Computed values

Q: What does PBEsol give for tetragonal Nb1 Ru2 Ta1 (110) [P4/mmm, no. 123] (4.3 Å thick layer)?
A: The average DOS within approximately ±0.2 eV of the Fermi level is 1.029 states/eV per atom.